Within DFT-PBEsol, a neutral zinc-on-cadmium antisite defect in ordered Cd0.5Zn0.5Se0.5Te0.5 (space group #8) (under +2.25% of biaxial strain in the (11-20) plane (on the ordered crystal's own axes), 32-atom cell, from the pure elements) (remark: doubtful: it includes the strain energy of another functional's geometry) is found to have an E_f of 0.21 eV.
The (0001) surface of MoFe3 (space group P63/mmc) (4.0 Å film) was studied in DFT-PBEsol, where its E_surf equals 2.99 J/m2.
NiZrSi2 (space group #31) was studied in DFT-PBEsol (remark: doubtful: it includes the strain energy of another functional's geometry), where its formation energy per atom equals -0.72 eV per atom.
A neutral Ba vacancy in HgBa2CuO4 (space group P4/mmm) (32-atom cell) was studied in DFT-r2SCAN, where its near-Fermi-level density of states (DOS, window half-width ≈ 0.4 eV) equals 0.227 states/eV per atom.